monoclinic zirconia, Pd substituting for Zr, charge -3, spin 1/2, about C1 symmetry, nucleus: Zr with 7 O at 2.06 to 2.32 Å, 2.93 Å from the atom with the most spin by DD-PBE0 on HSE06 geometries (remark: hardly checked against measurements for such a metal; the isotropic part lacks core polarization) => anisotropic component (A∥ − A_iso)/2 of the ⁹¹Zr hyperfine tensor -0.25 MHz